PBEsol0 predicts that ordered AlAs<sub>0.25</sub>Sb<sub>0.75</sub> (R3m, rhombohedral) has a calculated bandgap energy of 1.6 eV.
r2SCAN-L predicts that TiSnS2Se2 (P-3m1) (remark: doubtful: it includes the strain energy of another functional's geometry) has a formation energy of -0.9 eV per atom.
PBEsol predicts that YSbO<sub>4</sub> (I4<sub>1</sub>/amd, tetragonal) has a conduction-band effective mass of 0.38 mₑ.
optB86b-vdW gives BaSr<sub>2</sub>Mg<sub>3</sub>O<sub>6</sub> (C2, monoclinic) (+4.5% shear deformation between [100] and [010]) a calculated minimum direct energy gap of 3.307 eV.